DFT results

| Compound | System | Method | Remark | Transition-state level on the energy profile, with the gas-phase reactant as zero [eV] |
|---|---|---|---|---|
| CH<sub>3</sub>OH* → CH<sub>3</sub>O* + H* on Ru(0001) already carrying 2.9 × 10¹⁴ CH<sub>2</sub>CHCH<sub>2</sub>/cm² | A = 1.02 nm² | optB88-vdW//rev-vdW-DF2 | the same calculation in rev-vdW-DF2 missed its lab check on clean surfaces' barriers; any barrier to entering the layer is left out | -0.02 |
| decomposition of adsorbed Al(CH<sub>3</sub>)<sub>3</sub> to adsorbed Al(CH<sub>3</sub>)<sub>2</sub> and adsorbed CH<sub>3</sub> on Mo(321) with 7.2 preadsorbed Cl atoms per nm² | A = 1.11 nm² | optB88-vdW//rev-vdW-DF2 | the same calculation in rev-vdW-DF2 missed its lab check on clean surfaces' barriers; the layer rearranges into a higher form than its reference, and a lower one may exist | -0.38 |
| HCOOH* dissociating to HCO* + OH* on Ir(111) carrying 1.9 preadsorbed (EtCp) per square nanometre | A = 1.61 nm² | rev-vdW-DF2 | this method missed its lab check on clean surfaces' barriers; any barrier to entering the layer is left out | -0.31 |
| H<sub>2</sub>O<sub>2</sub>* dissociation to 2 OH* on the Rh(111) surface covered with 3.0 PF<sub>3</sub> per nm² | A = 1.01 nm² | optB88-vdW//rev-vdW-DF2 | the same calculation in rev-vdW-DF2 missed its lab check on clean surfaces' barriers; any barrier to entering the layer is left out | -0.63 |